Computed values

Within GLLB-SC, Ge2SbScSe5 (space group P3m1) is found to have a reciprocal of the direction-averaged inverse hole effective mass of 0.443 mₑ.